First-principles data

r2SCAN ΔSCF on r2SCAN+rVV10 geometries gives a Cl atom (in Cl3Si; bonded to Si; one of 2 alike) of the adsorbed product of the step SiCl4 → SiCl3* + Cl* on bare monoclinic HfO2(-111) (coverage 0.76 per nm²) (remark: its lab check passed, but had no case like this; the product may have lower forms) a Cl 2p3/2 BE (vs. E_vac of the adsorbate-free surface, one-point calibration to experiment) of 205.63 eV.
PBEsol ΔSCF on r2SCAN+rVV10 geometries predicts that a Cl atom (in Cl3Mo; bonded to Mo; accepting an H bond from O; one of 3 alike) of the adsorbed product of the step O-H* + O-MoCl4* → (O)2MoCl3* + HCl (earlier: MoCl5 binds at O-H and loses Cl as HCl) on a-SiO2 (4.1 OH/nm²) (θ = 0.69 nm⁻²) (remark: its lab check passed, but had no case like this; one small patch, and a learned potential made the glass; the surface is metastable, as it has a lower form; the product may have lower forms) has a Cl 2p3/2 BE (vs. E_vac of the adsorbate-free surface, one-point calibration to experiment) of 204.88 eV.
PBEsol ΔSCF on r2SCAN+rVV10 geometries predicts that a Cl atom (bonded to 2 Y of the surface) of reacted MoO2Cl2 (split into ClMoO2 (on O and Y) and Cl (on Y)) on hydroxylated (111)-oriented slab of bixbyite Y2O3 with 3.1 bridged OH groups per nm² (θ = 0.52 nm⁻²) (remark: its lab check passed, but had no case like this; other products may be lower) has a Cl 2p3/2 BE (vs. E_vac of the adsorbate-free surface, one-point calibration to experiment) of 201.91 eV.
RPBE ΔSCF on r2SCAN+rVV10 geometries predicts that a Cl atom (in Cl3Ti; bonded to Ti, and to Co of the surface; one of 3 alike) of the adsorbed product of the step TiCl4 → TiCl3* + Cl* on adsorbate-free Co(0001) (θ = 1.19 nm⁻²) (remark: its lab check passed, but had no case like this; the product may have lower forms) has a BE(Cl 2p3/2) relative to the Fermi edge with single-line experimental calibration of 198.73 eV.
PBEsol ΔSCF on r2SCAN+rVV10 geometries predicts that a Cl atom (bonded to B; one of 3 alike) of intact adsorbed BCl3 on amorphous Si3N4 (F: 4.3 nm⁻², NH: 4.3 nm⁻²) (θ = 0.86 nm⁻²) (remark: its lab check passed, but had no case like this; one small patch, and a learned potential made the glass; the surface is metastable, as it has a lower form) has a Cl 2p3/2 BE (vs. E_vac of the adsorbate-free surface, one-point calibration to experiment) of 203.64 eV.
r2SCAN ΔSCF on r2SCAN+rVV10 geometries predicts that a Cl atom (bonded to 2 Zn of the surface) of reacted SiMe3Cl (split into C3H9Si (on F) and Cl (on Zn)) on fluorinated wurtzite ZnO(10-10), with 11.9 F per nm² (coverage 0.75 per nm²) (remark: its lab check passed, but had no case like this; the surface is metastable, as it has a lower form; other products may be lower) has a Cl 2p3/2 BE (vs. E_vac of the adsorbate-free surface, one-point calibration to experiment) of 205.15 eV.
r2SCAN ΔSCF on r2SCAN+rVV10 geometries predicts that a Cl atom (in ClMoO2; bonded to Mo) of reacted MoO2Cl2 (split into ClMoO2 (on Ni) and Cl (on Ni)) on adsorbate-free Ni(111) (θ = 1.20 nm⁻²) (remark: its lab check passed, but had no case like this; other products may be lower) has a BE(Cl 2p3/2) relative to the Fermi edge with single-line experimental calibration of 198.47 eV.
PBEsol ΔSCF on r2SCAN+rVV10 geometries gives a Cl atom (bonded to Si and Co of the surface) of reacted MoOCl4 (split into Cl2MoO (on Co and Si), Cl (on Si) and Cl (on Co and Si)) on clean CoSi2(111) with the surface stacking sequence Si/Co/Si (θ = 0.91 nm⁻²) (remark: its lab check passed, but had no case like this; other products may be lower) a BE(Cl 2p3/2) relative to the Fermi edge with single-line experimental calibration of 198.91 eV.
PBEsol ΔSCF on r2SCAN+rVV10 geometries predicts that a Cl atom (in Cl3Si; bonded to Si; one of 2 alike) of reacted SiCl4 (split into Cl3Si (on Cu and O) and Cl (on Cu)) on bare Cu2O(111) (coverage 0.81 per nm²) (remark: its lab check passed, but had no case like this; another termination may be more stable; the surface is metastable, as it has a lower form; includes a rearrangement of the slab; other products may be lower; less sure, as electrons probably drifted into a level that the hole pulls down) has a Cl 2p3/2 BE (vs. E_vac of the adsorbate-free surface, one-point calibration to experiment) of 205.49 eV.
r2SCAN ΔSCF on r2SCAN+rVV10 geometries gives a Cl atom (bonded to Si) of intact adsorbed SiH2Cl2 on adsorbate-free W(110) (θ = 0.88 nm⁻²) (remark: its lab check passed, but had no case like this; at best metastable, as a reacted form is lower) a BE(Cl 2p3/2) relative to the Fermi edge with single-line experimental calibration of 199.10 eV.
PBEsol ΔSCF on r2SCAN+rVV10 geometries predicts that a Cl atom (bonded to Si, and to Ti of the surface; one of 2 alike) of intact adsorbed SiMe2Cl2 on clean TiN(100) slab (θ = 0.86 nm⁻²) (remark: its lab check passed, but had no case like this; partly dissociated, with a bond stretched by over 18%; at best metastable, as a reacted form is lower) has a BE(Cl 2p3/2) relative to the Fermi edge with single-line experimental calibration of 199.22 eV.
PBEsol ΔSCF on r2SCAN+rVV10 geometries predicts that a Cl atom (bonded to W, and to Rh of the surface) of intact adsorbed WOCl4 on adsorbate-free Rh(111) (θ = 1.01 nm⁻²) (remark: its lab check passed, but had no case like this; partly dissociated, with a bond stretched by over 18%; at best metastable, as a reacted form is lower) has a BE(Cl 2p3/2) relative to the Fermi edge with single-line experimental calibration of 198.97 eV.
HSE06 ΔSCF on r2SCAN+rVV10 geometries predicts that a Cl atom (bonded to Mo, and to C of the surface) of intact adsorbed MoO2Cl2 on bare diamond(100), with symmetric dimers (2×1) (θ = 0.99 nm⁻²) (remark: its lab check passed, but had no case like this; partly dissociated, with a bond stretched by over 18%) has a Cl 2p3/2 BE (vs. E_vac of the adsorbate-free surface, one-point calibration to experiment) of 205.65 eV.
PBEsol ΔSCF on r2SCAN+rVV10 geometries predicts that a Cl atom (in Cl3Ga; bonded to Ga; accepting an H bond from O; one of 6 alike) of reacted Ga2Cl6 (split into 2 × Cl3Ga (on O)) on hydroxylated α-Al2O3(0001) (15.3 bridging OH/nm²) (θ = 0.73 nm⁻²) (remark: its lab check passed, but had no case like this; other products may be lower) has a Cl 2p3/2 BE (vs. E_vac of the adsorbate-free surface, one-point calibration to experiment) of 203.29 eV.
PBEsol ΔSCF on r2SCAN+rVV10 geometries predicts that a Cl atom (bonded to Al of the surface; one of 2 alike) of intact adsorbed Si2Cl6 on adsorbate-free Al(111) (θ = 0.91 nm⁻²) (remark: its lab check passed, but had no case like this; partly dissociated, with a bond stretched by over 18%; at best metastable, as a reacted form is lower) has a BE(Cl 2p3/2) relative to the Fermi edge with single-line experimental calibration of 198.78 eV.
r2SCAN ΔSCF on r2SCAN+rVV10 geometries gives a Cl atom (bonded to Si, and to Mo of the surface; one of 2 alike) of intact adsorbed SiMeCl3 on adsorbate-free Mo(110) (θ = 0.89 nm⁻²) (remark: its lab check passed, but had no case like this; at best metastable, as a reacted form is lower) a BE(Cl 2p3/2) relative to the Fermi edge with single-line experimental calibration of 200.68 eV.
PBEsol ΔSCF on r2SCAN+rVV10 geometries predicts that a Cl atom (bonded to 4 Ta of the surface; one of 2 alike) of the adsorbed product of the step TiCl3* → TiCl2* + Cl* (earlier: TiCl4 dissociates at its bond to Cl) on bare Ta(110) (coverage 0.81 per nm²) (remark: its lab check passed, but had no case like this; may be in another magnetic state; the product may have lower forms) has a BE(Cl 2p3/2) relative to the Fermi edge with single-line experimental calibration of 199.92 eV.
r2SCAN ΔSCF on r2SCAN+rVV10 geometries predicts that a Cl atom (in Cl3Ti; bonded to Ti, and to Zr of the surface; Cl-Ti 2.38 Å, Cl-surface Zr 2.76 Å) of the adsorbed product of the step O-H* + TiCl4 → O-TiCl3* + HCl on surface-hydroxylated m-ZrO2(-111) (4.5 OH_br/nm²) (θ = 0.75 nm⁻²) (remark: its lab check passed, but had no case like this; the product may have lower forms) has a Cl 2p3/2 BE (vs. E_vac of the adsorbate-free surface, one-point calibration to experiment) of 203.36 eV.
RPBE ΔSCF on r2SCAN+rVV10 geometries gives a Cl atom (bonded to Mo; Cl-Mo 2.26 Å; one of 2 alike) of intact adsorbed MoCl5 on Ir(111) surface with a 1/4 ML (2×2) oxygen overlayer in fcc hollow sites (θ = 0.98 nm⁻²) (remark: its lab check passed, but had no case like this; may be in another magnetic state; at best metastable, as a reacted form is lower; a bond of the surface opens) a BE(Cl 2p3/2) relative to the Fermi edge with single-line experimental calibration of 197.48 eV.
RPBE ΔSCF on r2SCAN+rVV10 geometries gives a Cl atom (bonded to P; one of 3 alike) of intact adsorbed PCl3 on clean (001) face of TiSi2 in the C54 structure (θ = 0.64 nm⁻²) (remark: its lab check passed, but had no case like this; the thin slab distorts; the surface is metastable, as it has a lower form; at best metastable, as a reacted form is lower) a BE(Cl 2p3/2) relative to the Fermi edge with single-line experimental calibration of 199.22 eV.
r2SCAN ΔSCF on r2SCAN+rVV10 geometries predicts that a Cl atom (bonded to Al; one of 2 alike) of intact adsorbed AlMeCl2 on Ru(0001)-(1×1)-H with H in all fcc hollows (θ = 0.99 nm⁻²) (remark: its lab check passed, but had no case like this) has a BE(Cl 2p3/2) relative to the Fermi edge with single-line experimental calibration of 198.01 eV.
PBEsol ΔSCF on r2SCAN+rVV10 geometries gives a Cl atom (in Cl4Mo; bonded to Mo, and to Ag of the surface; one of 3 alike) of the adsorbed product of the step MoCl5 → MoCl4* + Cl* on adsorbate-free Ag(111) (θ = 0.87 nm⁻²) (remark: its lab check passed, but had no case like this; may be in another magnetic state; the product may have lower forms) a BE(Cl 2p3/2) relative to the Fermi edge with single-line experimental calibration of 197.32 eV.
PBEsol ΔSCF on r2SCAN+rVV10 geometries predicts that a Cl atom (in BCl2; bonded to B, and to Pt of the surface) of the adsorbed product of the step BCl3 → BCl2* + Cl* on adsorbate-free Pt(111) (θ = 0.94 nm⁻²) (remark: its lab check passed, but had no case like this; the program warned about the relaxation's electronic state; the product may have lower forms) has a BE(Cl 2p3/2) relative to the Fermi edge with single-line experimental calibration of 198.56 eV.